Computed values

tetragonal GaCaSrSbO$_6$ [I$\bar{4}$, tetragonal] / r2SCAN+D3(BJ) / formation energy -2.52 eV/atom
rhombohedral Mo$_3$NbTa$_2$ [R$\bar{3}$m, rhombohedral] / HSEsol+SOC / density of states within about 0.2 eV of the Fermi level 0.516 states/eV per atom
D022-Mn3Ga [I4/mmm], +1% uniaxial strain along [001] / PET-OMat-S (machine-learned potential) / volume 12.5 Å³/atom
tetragonal ordered Sn$_{0.5}$Ge$_{0.5}$S$_2$ [I$\bar{4}$, tetragonal], +3% isotropic strain within the (100) plane / PBEsol / lowest optical phonon at the zone centre (negative if imaginary) 66.93 cm⁻¹
YPdP [P63/mmc], +3% biaxial strain in the (0001) plane / HISS (remark: without LO-TO splitting) / highest zone-center phonon 265 cm-1
Sn6STe5 [P-3m1] / PET-OMat-S (machine-learned potential) / volume 31.4 Å³/atom
rhombohedral GaNiF$_6$ [R$\bar{3}$, rhombohedral] / CHGNet 0.3.0 (machine-learned potential) / volume 12.4 Å³/atom
orthorhombic CaBa$_2$F$_6$ [Immm, orthorhombic], in the Ba$_2$PbF$_6$ lattice / HSE06+BSE / binding energy of the lowest direct exciton 1.216 eV / energy of the lowest bright exciton 7.187 eV / refractive index at 589 nm with excitons 1.540